Computed values

## Ru3Pt (Imm2), neutral Ru-on-Pt antisite, 36-atom cell
r2SCAN+rVV10+SOC results
density of states within about 0.4 eV of the Fermi level: 1.015 states/eV per atom

## Pb4Te3S (Pm-3m, #221)
PET-OMat-S (machine-learned potential) results
remark: doubtful: the cell and its end members may not have kept one structure
energy of mixing from PbS and PbTe in the Fm-3m structure: 50.13 meV/atom

## Na2CeYSe4 (C2/m, #12)
r²SCAN results
largest spin moment on one atom: 0.979 μB

## LiAlO2 (P41212), (001) surface, 7.9 Å film
PBEsol+D3 results
calculated smallest direct gap: 3.723 eV